First-principles data

Formula & Symmetry & Case & Theory & N(E) within ~0.2 eV of E_F [states/eV per atom] \\
\hline
YNb₂B₆ & P6/mmm, No. 191 & (10-10) facet, 14.1 Å thick layer & HISS & 0.160 \\
SrPt₂InSb & P2₁/m, No. 11 & (010) facet, 4.5 Å thick layer & TM & 0.468 \\